First-principles data

[PBEsol] RhNiMg2 intermetallic [P4/mmm]: bulk elastic modulus = 114 GPa
[PBEsol] SnZn4Se5 (tin zinc selenide) [Imm2]: lowest zone-centre optic mode frequency (negative when imaginary) = 16.60 cm⁻¹
[r2SCAN] COZr2 [P4/mmm]: E_form = -1.90 eV/atom
[rVV10] PtSeTe [P-3m1], uniaxial strain ε = -1.5% along [1-100]: lowest zone-centre optic mode frequency (negative when imaginary) = 33.30 cm⁻¹
[r2SCAN] Rb2Li2ThO4 [C2/m], +2.25% biaxial strain in the (010) plane: lowest zone-centre optic mode frequency (negative when imaginary) = 38.33 cm⁻¹, one-third of the trace of the high-frequency dielectric tensor = 3.169, long-wavelength refractive index n∞ averaged over polarisation directions = 1.780
[PBEsol] Li12SbAs3 [Pm-3m]: orientationally averaged effective hole mass (harmonic average) = 0.321 mₑ, Voigt–Reuss–Hill shear modulus = 32.62 GPa, isotropic Young's modulus in the Voigt–Reuss–Hill (VRH) scheme = 76.40 GPa, highest phonon frequency at q = 0 for the cell used in the calculation = 455.0 cm⁻¹, mixing energy relative to Li3Sb and Li3As in the Fm-3m structure = 8.840 meV per atom, Hill-averaged Poisson ratio = 0.171
[r2SCAN] BaLaSn2O6 (barium lanthanum tin oxide) [Fm-3m]: E_form = -2.38 eV/atom
[PBEsol] BaGe2Si2 [P-3m1]: DOS near EF (about ±0.2 eV) = 0.270 states/eV per atom, intraband plasma frequency ωp (isotropic average) = 4.404 eV, ħω_p,ab = 4.730 eV, ωp ∥ c = 3.666 eV, product of resistivity and electron mean free path, averaged over directions = 22.67 10⁻¹⁶ Ω m², resistivity–mean free path product in the basal plane = 20.70 10⁻¹⁶ Ω m²